Simulation summary

[r2SCAN molecular dynamics] (001) face of monoclinic HfO2, reconstructed while bare and then modified by O-to-S exchange at 2.8 per nm², recoil ejection of S from the surface, single trajectory, topmost S bonded to 2 Hf atoms of the slab and given 8.662 eV of kinetic energy along the outward normal, 1.06 nm² supercell, T = 0 K: force pulling the S back (at 7.59 fs) = 3.14 eV/Å, force pulling the S back (at 15.97 fs) = 4.14 eV/Å, force pulling the S back (at 24.22 fs) = 3.85 eV/Å, force pulling the S back (at 36.74 fs) = 2.41 eV/Å, force pulling the S back (at 53.17 fs) = 1.04 eV/Å, force pulling the S back (at 71.17 fs) = 0.70 eV/Å
[r2SCAN molecular dynamics] initially bare Cu(111), then modified (added S: 13.7 per nm²), recoil ejection of S from the surface, kick along the outward normal to the S atom, which has 4 S-Cu bonds to the surface and is outermost, 0.66 nm² cell at 0 K, one trajectory after a recoil of 7.492 eV: force pulling the S back (at 8.14 fs) = 3.09 eV/Å, force pulling the S back (at 17.31 fs) = 4.16 eV/Å, force pulling the S back (at 26.71 fs) = 3.74 eV/Å, force pulling the S back (at 42.14 fs) = 1.56 eV/Å, force pulling the S back (at 63.4 fs) = 0.93 eV/Å, force pulling the S back (at 88.88 fs) = 0.50 eV/Å